Calculated properties

- hexagonal zirconium monophosphide, geometry optimized at the r²SCAN level: HSE06 + Boltzmann transport with a constant mean free path (remark: the same calculation in r2SCAN missed its lab check) Hall carrier density at 295 K from the absolute value of the average Hall coefficient 0.571 ×10²² cm⁻³, 295 K Hall mobility per nm of MFP 4.18 cm² V⁻¹ s⁻¹